Computed values

## elpasolite AlLiK2F6
GW (G₀W₀@r2SCAN) results
theoretical band gap: 13.00 eV

## InLuTl2Te4 (space group I-42m, #121)
HSE06 results
theoretical band gap: 1.48 eV

## Bi2RhTe3Cl3 (space group P31m)
HSE06 results
theoretical band gap: 1.70 eV

## BaSrAuCl2F3 (space group Cmme)
HSE06 results
theoretical band gap: 3.37 eV

## ordered Na0.5Li0.5O3 (space group I-42d, #122)
r2SCAN results
theoretical band gap: 1.61 eV

## AlCd2LiS4 (space group P-3m1, #164)
HSEsol results
theoretical band gap: 2.45 eV

## CeMgN2 (space group R-3m)
HSE06 results
theoretical band gap: 2.46 eV

## Ba2OTe (space group P4/nmm, #129)
HSE06 results
theoretical band gap: 2.65 eV
lab value: optical gap 3.0 eV (approximate value)

## trirutile-type TiLi2F6
HSE06 results
theoretical band gap: 6.79 eV

## Au3BiS3 (space group R3c, #161)
r2SCAN+rVV10 results
theoretical band gap: 1.19 eV

## Ti2V2AlC3 (space group P3m1)
r2SCAN results
theoretical band gap: 0.00 eV

## PdBaS2 (space group Cmcm, #63)
HSE06 results
theoretical band gap: 1.31 eV